Calculated properties

Calculations on Ta(HCl)(NH2)Cl adsorbed on the nitrogen-terminated (10-11) face of epsilon-phase TaN with optB88-vdW//rev-vdW-DF2 (remark: the same calculation in rev-vdW-DF2 missed its lab check; some starts fell apart, so it may be short-lived) yield a formation energy referenced to solid Ta and gas-phase HCl, NH3 and H2 of -3.76 eV. Calculations on SiH2F(ads) on Mo(321) with RPBE//rev-vdW-DF2 (remark: the same calculation in rev-vdW-DF2 missed its lab check) yield a formation energy taking HF(g), SiH4(g) and H2(g) as reference states of -3.02 eV. Calculations on Al(CH3)2Cl2/Al3Ta(110) (Al-terminated) with optB88-vdW//rev-vdW-DF2 (remark: the same calculation in rev-vdW-DF2 missed its lab check) yield a formation energy referenced to solid Al and gas-phase CH4, HCl and H2 of -3.17 eV. With r2SCAN+rVV10//rev-vdW-DF2, we obtain for Ni/Si-terminated NiSi(111) with adsorbed CH2C(CH2)N (remark: the same calculation in rev-vdW-DF2 missed its lab check; the surface itself rearranges) a formation energy taking CH4(g), NH3(g) and H2(g) as reference states of 2.09 eV. Calculations on the nitrogen-on-oxygen substitutional defect in amorphous indium-gallium-zinc oxide (In:Ga:Zn molar ratio of 4:2:3) (at an O site originally bonded to Ga at 1.80 Å, Zn at 1.89 Å, In at 2.14 Å, Fermi level at the conduction band minimum, against ½N2 and ½O2) with DD-PBE0 (remark: a learned potential made the glass; not checked against measurements, and a related check on crystals missed; one site in one model) yield a formation energy in charge state +1 of 6.04 eV and a formation energy in charge state -1 of 3.49 eV. With DD-PBE0, we obtain for the N_O defect in a-Ga-Zn-O (Ga/Zn = 5/1) (at an O site originally bonded to Ga at 1.83 Å, Ga at 1.86 Å, Ga at 1.93 Å, Fermi level at the conduction band minimum, against ½N2 and ½O2) (remark: a learned potential made the glass; not checked against measurements, and a related check on crystals missed; a single hole may be bound too weakly; one site in one model) a formation energy in charge state 0 of 4.34 eV. Calculations on oxygen interstitial near the heterointerface of an amorphous HfO2 film on amorphous InGaZnO4 (3.9 Å into the amorphous HfO2 from interface 1, bonded to 3 Hf + 1 O at charge +2, bonded to 3 Hf at charge -2, Fermi level at the VBM of amorphous InGaZnO4, against O2 molecules) with HISS (remark: one site in one model; not checked against measurements) yield a defect formation energy in charge state +1 of -2.11 eV. Calculations on F on O's site in amorphous In-Ga-Zn oxide (In:Ga:Zn = 3:2:1) (at an O site originally bonded to Ga at 1.91 Å, In at 2.17 Å, In at 2.21 Å, Zn at 2.24 Å, Fermi level at the conduction band minimum, against ½F2 and ½O2) with r²SCAN (remark: a learned potential made the glass; not checked against measurements; one site in one model) yield a formation energy in charge state +1 of -1.36 eV. With optB88-vdW//rev-vdW-DF2, we obtain for SiHI/C54-TiSi2(131) (Si/Ti-terminated, axis convention a < b < c) (remark: the same calculation in rev-vdW-DF2 missed its lab check) a formation energy taking SiH4(g), HI(g) and H2(g) as reference states of -2.50 eV. Calculations on CH2N(ads) on Ru(10-11) with r2SCAN+rVV10//rev-vdW-DF2 (remark: the same calculation in rev-vdW-DF2 missed its lab check) yield a formation energy taking CH4(g), NH3(g) and H2(g) as reference states of 0.46 eV. With rev-vdW-DF2, we obtain for Hf(N(CH3)2)2Cp adsorbed on Si-terminated HfSi(210) (axes b < c < a) (remark: this method missed its lab check) a formation energy referenced to solid Hf and gas-phase CH4, NH3 and H2 of 4.94 eV. With DD-PBE0, we obtain for O_i in a-In-Ga-O (In:Ga = 1:1) (at a site where it rests at charge 0 as a peroxide ion, with O bonded to In at 2.19 Å, In at 2.24 Å, Ga at 2.33 Å, and O bonded to Ga at 1.87 Å, In at 2.36 Å, Fermi level at the conduction band minimum, against ½O2) (remark: a learned potential made the glass; not checked against measurements, and a related check on crystals missed; a single hole may be bound too weakly; one site in one model) a formation energy in charge state -1 of 0.08 eV. Calculations on HCO adsorbed on Si-terminated NbSi2(10-12) with rev-vdW-DF2 (remark: this method missed its lab check) yield a formation energy taking CH4(g), H2O(g) and H2(g) as reference states of 1.11 eV. Calculations on fluorine interstitial defect in amorphous In-Ga-Zn oxide of metal composition In:Ga:Zn = 4:1:1 (at a site where it rests at charge -1 as a fluoride ion, with F bonded to In at 2.09 Å, In at 2.13 Å, Fermi level at the conduction band minimum, against ½F2) with DD-PBE0 (remark: a learned potential made the glass; not checked against measurements; one site in one model) yield a formation energy in charge state -1 of -3.77 eV. With optB88-vdW//rev-vdW-DF2, we obtain for Cp adsorbed on Si-terminated IrSi(011) (axes b < a < c) (remark: the same calculation in rev-vdW-DF2 missed its lab check) a ΔE_f [CH4(g)/H2(g) reference] of 4.94 eV. Calculations on cyclo-CH(SiI2)CHCHCHCH/Ti5Si3(0001) (Si/Ti termination) with r2SCAN+rVV10//rev-vdW-DF2 (remark: the same calculation in rev-vdW-DF2 missed its lab check; the surface itself rearranges; run without spin, with rev-vdW-DF2's change with spin added; the program warned about an electronic state) yield a ΔE_f [HI(g)/SiH4(g)/CH4(g)/H2(g) reference] of 1.93 eV. Calculations on Cp adsorbed on Co/Si-terminated CoSi(100) with RPBE//rev-vdW-DF2 (remark: the same calculation in rev-vdW-DF2 missed its lab check) yield a ΔE_f [CH4(g)/H2(g) reference] of 6.36 eV. Calculations on CH2C(O)CHC(CH)O(ads) on Rh(111) with r2SCAN+rVV10//rev-vdW-DF2 (remark: the same calculation in rev-vdW-DF2 missed its lab check; the slab's lower magnetic state isn't used) yield a formation energy taking CH4(g), H2O(g) and H2(g) as reference states of 6.03 eV. With RPBE, we obtain for an adsorbed tungsten atom on the (321) facet of bcc tungsten (in a larger cell of 144 sites, ideal cut) (remark: not checked against measurements) a formation energy relative to the bulk of 0.65 eV. With DD-PBE0, we obtain for the nitrogen-on-oxygen substitutional defect in amorphous indium-gallium-zinc oxide (In:Ga:Zn molar ratio of 1:1:2) (at an O site originally bonded to Zn at 1.94 Å, Zn at 2.00 Å, In at 2.12 Å, Ga at 2.14 Å, Fermi level at the conduction band minimum, against ½N2 and ½O2) (remark: a learned potential made the glass; not checked against measurements, and a related check on crystals missed; one site in one model) a formation energy in charge state +1 of 6.52 eV and a formation energy in charge state -1 of 3.01 eV. With optB88-vdW//rev-vdW-DF2, we obtain for Ir(ads) on Ir(111) (C precoverage: 3.9 atoms per nm²) (1.03 nm² cell) (remark: the same calculation in rev-vdW-DF2 missed its lab check on clean surfaces; the search may have missed a lower arrangement of the layer) a ΔE_f (reference: Ir(s)) of 1.63 eV and an adsorption energy penalty vs. the clean surface (positive = weaker binding) of -0.10 eV. Calculations on SiF2N(CH3)2 adsorbed on Si-terminated Mo3Si(110) with rev-vdW-DF2 (remark: this method missed its lab check) yield a formation energy referenced to gas-phase CH4, NH3, SiH4, HF and H2 of -2.73 eV. Calculations on Al/Co-terminated CoAl(110) with adsorbed CH3N(C)CH2CH2N(CH)CH3 with RPBE//rev-vdW-DF2 (remark: the same calculation in rev-vdW-DF2 missed its lab check) yield a formation energy taking CH4(g), NH3(g) and H2(g) as reference states of 8.10 eV. Calculations on SiF3 on Si-terminated MnP-type RhSi(011), axes b < a < c with optB88-vdW//rev-vdW-DF2 (remark: the same calculation in rev-vdW-DF2 missed its lab check) yield a formation energy taking HF(g), SiH4(g) and H2(g) as reference states of -4.98 eV. Calculations on interstitial F in amorphous In-Ga-Zn oxide (In:Ga:Zn = 2:3:1) (at a site where it rests at charge -1 as a fluoride ion, with F bonded to Zn at 1.99 Å, In at 2.22 Å, Fermi level at the conduction band minimum, against ½F2) with r²SCAN (remark: a learned potential made the glass; not checked against measurements; one site in one model) yield a formation energy in charge state -1 of -3.08 eV. With HISS, we obtain for interstitial H near the interfaces of the HfO2/SiO2/Si(110) structure (5.2 Å into the amorphous HfO2 from interface 3, the second interface of SiO2 with HfO2, bonded to 1 O at charge +1, bonded to 2 Hf at charge -1, Fermi level at the VBM of Si, against H2 molecules) (remark: one site in one model; its depth differs with its charge; not checked against measurements) a defect formation energy in charge state -1 of 0.95 eV. Calculations on the fluorine-on-oxygen substitutional defect in InGaZnO4 (amorphous, low density, 5.24 g/cm³) (at an O site originally bonded to Ga at 1.81 Å, Ga at 1.86 Å, Zn at 2.00 Å, Fermi level at the conduction band minimum, against ½F2 and ½O2) with HSE (remark: a learned potential made the glass; not checked against measurements; one site in one model) yield a formation energy in charge state +1 of -1.01 eV and a formation energy in charge state -1 of 0.13 eV. With rev-vdW-DF2, we obtain for CH2C(CH2)N(ads) on Cu(111) (remark: this method missed its lab check) a formation energy taking CH4(g), NH3(g) and H2(g) as reference states of 4.66 eV. Calculations on interstitial O in amorphous In-Zn oxide (In:Zn = 5:1) (mean over 4 sites with 4 In around the defect's anion, Fermi level at the conduction band minimum, against ½O2) with HSE (remark: a learned potential made the glass; not checked against measurements, and a related check on crystals missed) yield a formation energy in charge state -2 of -0.01 eV. Calculations on Ni(Me-amd) adsorbed on Al/Ni-terminated NiAl(110) (Me-amd: N,N'-dimethylacetamidinate) with rev-vdW-DF2 (remark: this method missed its lab check) yield a formation energy referenced to solid Ni and gas-phase CH4, NH3 and H2 of 3.91 eV. Calculations on H_i in a-Ga-Zn-O (Ga:Zn = 1:1) (mean over 6 sites with 2 Ga around the hydroxyl's O, Fermi level at the conduction band minimum, against ½H2) with HSE (remark: a learned potential made the glass; not checked against measurements) yield a formation energy in charge state +1 of -0.13 eV. Calculations on Mo(N(CH3)2)3(NH2) adsorbed on Mo/N-terminated β-Mo2N(001) with rev-vdW-DF2 (remark: this method missed its lab check) yield a formation energy referenced to solid Mo and gas-phase CH4, NH3 and H2 of 2.16 eV.